Computed values

Compound & System & Method & Remark & ¹⁷O quadrupolar coupling constant C_Q [MHz] \\
\hline
reduced-density amorphous InGaZnO$_4$ (ρ = 5.53 g cm⁻³) & O atom (bonded to 1 Ga and 2 Zn; 2.59 Å from the defect) at an O vacancy (charge 0; the missing O was bonded to 1 In, 1 Ga and 1 Zn; nearest metals Ga at 1.6 Å, In at 1.8 Å, Zn at 1.9 Å, Zn at 3.1 Å and Zn at 3.1 Å) & HSE06 on r²SCAN geometries & such values missed their lab check; a learned potential made the glass; includes a lasting rearrangement of the glass & 5.18 \\